According to r2SCAN on HSE06 geometries, the fluorine–tin complex (F_O–Sn_Hf) in monoclinic hafnium dioxide [No. 14] (charge 0, spin 1/2, on the O site with 3 Hf at a mean 2.08 Å, about C1 symmetry, nucleus: O with 3 Hf at 2.13 to 2.21 Å and 1 Sn at 2.21 Å, 2.21 Å from the atom with the most spin) (remark: this charge is never the stable one) has a quadrupolar coupling constant χ of oxygen-17 of -1.20 MHz and a site spin magnetisation (Voronoi-cell integration) of 0.091 electrons.

At the transition-state theory on HSE06-D3(BJ)//r2SCAN+rVV10 with a CCSD(T) cluster correction level, the etch step (*O)3Si(OH) + HF(g) + H2O(g) → (*O)3SiF + H2O(g) + H2O(g) (HF replacing OH, with H2O as the proton's relay) on amorphous SiO2 with 2.1 OSiMe3 and 2.1 OH per nm² (at the Si that starts bonded to O at 1.60, O at 1.61, O at 1.62 and O at 1.65 Å, whose 1.62 Å bond breaks, 1.45 nm² cell) (remark: r2SCAN+rVV10 missed its lab check on barriers; one patch of a glass that a learned potential made; one site of one small amorphous model; the products lie above the transition state) shows a common logarithm of the rate coefficient in s⁻¹ for crossing the barrier from the adsorbed state at 25 °C of -4.8, a common logarithm of the rate coefficient in s⁻¹ for crossing the barrier from the adsorbed state at 250 °C of 2.0 and a common logarithm of the rate coefficient in s⁻¹ for crossing the barrier from the adsorbed state at 600 °C of 5.6.